rev-vdW-DF2 gives cyclo[C(CH2CH3)(SiH2)CHCHCHCH] adsorbed on Ru/Si-terminated CsCl-type RuSi(110) (remark: this method missed its lab check) a formation energy relative to CH4(g), SiH4(g) and H2(g) of 4.91 eV.
HSE06 (relaxed in HSE06) gives an interstitial O2 molecule in a-GaZnO with Ga:Zn = 1:5 (at a site next to a void, relaxing in charge state 0 to triplet O2 with one O not bonded to any metal and the other bonded to Zn at 2.46 Å, Fermi level at the CBM, relative to O2 gas) (remark: a learned potential made the glass; not checked against measurements, and a related check on crystals missed; without dispersion; one site in one model; includes a lasting rearrangement of the glass) a formation energy in charge state -1 of -0.28 eV and a formation energy in charge state -2 of -0.72 eV.
rev-vdW-DF2 gives PO adsorbed on Ir(111) (remark: this method missed its lab check) a formation energy relative to H2O(g), PH3(g) and H2(g) of -2.22 eV.
DD-PBE0 predicts that O interstitial in low-density amorphous InGaZnO4 (5.24 g/cm³) (at a site where it rests at charge 0 as a peroxide ion, with O bonded to Ga at 1.87 Å, Zn at 2.11 Å, and O bonded to Ga at 1.91 Å, In at 2.54 Å, Fermi level at the conduction band minimum, against ½O2) (remark: a learned potential made the glass; not checked against measurements, and a related check on crystals missed; a single hole may be bound too weakly; one site in one model; a lower form of another sort isn't counted) has a formation energy in charge state -1 of -0.04 eV.
RPBE//rev-vdW-DF2 predicts that CH3C(C)CHC(C)CH2 adsorbed on Ru(0001) precovered with 3.9 O per nm² (1.02 nm² cell) (remark: the same calculation in rev-vdW-DF2 missed its lab check on clean surfaces) has a ΔEf [CH4(g)/H2(g) reference] of 8.95 eV and a change in adsorption energy relative to the clean surface (positive = weaker binding) of 1.01 eV.
HISS predicts that an H2O impurity (one molecule, intact or as two OH) in amorphous 2:3:1 In-Ga-Zn oxide (at a site beside a void where it rests at charge 0 as two hydroxyls, with O bonded to In at 2.09 Å, In at 2.21 Å, and O bonded to Zn at 1.94 Å, In at 2.14 Å, Fermi level at the conduction band minimum, against water vapour) (remark: a learned potential made the glass; not checked against measurements, and a related check on crystals missed; without dispersion; one site in one model) has a formation energy in charge state 0 of -0.95 eV.
rev-vdW-DF2 predicts that COOH on Cl-precovered Mo(110) (5.3 Cl/nm²) (A = 1.12 nm²) (remark: this method missed its lab check on clean surfaces) has a formation energy relative to H2O(g), CH4(g) and H2(g) of 0.96 eV and a change in adsorption energy relative to the clean surface (positive = weaker binding) of 0.41 eV.
hybrid DFT (HSE06) predicts that interstitial Cl in amorphous In-Ga-Zn oxide (In:Ga:Zn = 5:1:3) (at a site where it rests at charge -1 as a chloride ion, with Cl bonded to Zn at 2.25 Å, In at 2.64 Å, Zn at 2.66 Å, Fermi level at the conduction band minimum, against ½Cl2) (remark: a learned potential made the glass; not checked against measurements; one site in one model) has a formation energy in charge state -1 of 0.23 eV.
HISS predicts that N_O in amorphous In-Ga oxide (In:Ga = 1:1) (mean over sites, EF = E_CBM, vs. ½N2 and ½O2) (remark: a learned potential made the glass; not checked against measurements, and a related check on crystals missed; a single hole may be bound too weakly) has a formation energy in charge state 0 of 4.76 eV.
rev-vdW-DF2 gives dmap adsorbed on Ni/Si-terminated NiSi(111) (dmap: 1-dimethylamino-2-propoxide) (remark: this method missed its lab check) a ΔE_form (ref. CH4(g), H2O(g), NH3(g), H2(g)) of 2.39 eV.
HSE06 (relaxed in HSE06) predicts that F_O in amorphous Ga-Zn oxide (Ga:Zn = 5:1) (on a threefold O site with Ga neighbors at 1.83, 1.86 and 1.93 Å in the pristine host, Fermi energy at the conduction band edge, with respect to ½F2 and ½O2) (remark: a learned potential made the glass; not checked against measurements; one site in one model; the ion has left its site, so it's more like an interstitial near a neutral vacancy) has a formation energy in charge state -1 of 0.95 eV.
RPBE//rev-vdW-DF2 gives Rh(C2H4) adsorbed on Rh(211) (remark: the same calculation in rev-vdW-DF2 missed its lab check) a formation energy w.r.t. Rh(s) + CH4(g) + H2(g) of 1.73 eV.